DFT results

DFT (PBEsol) predicts that WGe5C6 (C222) (at 6 GPa) (remark: without LO-TO splitting) has an ω_max(Γ) of 784 cm-1.
DFT (PBEsol) gives Mo3WO12 (molybdenum tungsten oxide) (P1) ((001) in-plane biaxial strain of -1.5%) (remark: without LO-TO splitting) an ω_max(Γ) of 1025 cm-1.
BEEF-vdW predicts that BaCaBiF (barium calcium bismuth fluoride) (P4/nmm) (remark: without LO-TO splitting) has an ω_max(Γ) of 208 cm-1.
DFT (PBEsol) gives MgHg2Zn3Te6 (magnesium mercury zinc telluride) (P3m1) (uniaxial strain ε = -2.4% along [0001]) (remark: without LO-TO splitting) an ω_max(Γ) of 278 cm-1.
DFT (PBEsol) gives Zr2AgZn (Pmm2) (remark: without LO-TO splitting) an ω_max(Γ) of 206 cm-1.
DFT (r2SCAN) predicts that AsBaHHg (P4/nmm) ((001) in-plane biaxial strain of -1%) (remark: without LO-TO splitting) has an ω_max(Γ) of 776 cm-1.
MACE-MPA-0 (machine-learned potential) predicts that Ga4AlP4Sb (Imm2) (-1% biaxial strain in the (001) plane) (remark: without LO-TO splitting) has an ω_max(Γ) of 420 cm-1.
hybrid DFT (HSE06) predicts that HLuO (R-3m) (remark: without LO-TO splitting) has an ω_max(Γ) of 1185 cm-1.